Calculated properties

Sc$_{2}$Zr$_{2}$BiAs (I4mm), neutral Zr-on-Bi antisite (ZrBi), supercell of 30 atoms by r²SCAN => electronic density of states near the Fermi level (within about 0.4 eV) 0.842 states/eV per atom
MnCuGa (P-62m), (10-10) surface, 20.1 Å film by PBEsol => specific surface energy 1.67 J/m^2
Au6MgCu7 (Amm2) by HSE06 => calculated band gap 0.00 eV
Cd$_{4}$AtCl$_{7}$ (P1) by PBEsol => mean atomic volume 33.6 Å^3/atom
Cs$_{2}$Se, film with its surfaces parallel to the (010) planes, with a thickness of about 10 Å by r²SCAN => electron affinity (EA) 0.63 eV
Cd$_{4}$ZnS$_{4}$Te (R3m), (11$\bar{2}$0) facet, film thickness 6.2 Å by r2SCAN+D3(BJ) => specific surface energy 0.48 J/m^2
Si2CGe (Pmc21), neutral Ge-on-Si antisite (site 3 of 4), 32-atom cell by r²SCAN => electronic density of states near the Fermi level (within about 0.4 eV) 0.068 states/eV per atom
VPO5 (P4/nmm), sheet, 1 layer by LDA => m$_{e}$* 1.67 m_0
CeRh2Ge2 (I4/mmm), (100) surface, 8.2 Å film by HSE06 (remark: doubtful) => workfunction 4.00 eV
La$_{2}$PtPd$_{2}$ (Immm), (100) facet, film thickness 12.4 Å by LDA (remark: doubtful) => electronic density of states near the Fermi level (within about 0.2 eV) 0.573 states/eV per atom
Sr2CaAu (Pnma), (110) surface, 9.4 Å film by optB86b-vdW => electronic density of states near the Fermi level (within about 0.2 eV) 0.904 states/eV per atom
TiCu$_{3}$ (P6$_{3}$/mmc), Cu-site Zn (ZnCu), 1 out of 18 by r²SCAN => energy of substitution -0.33 eV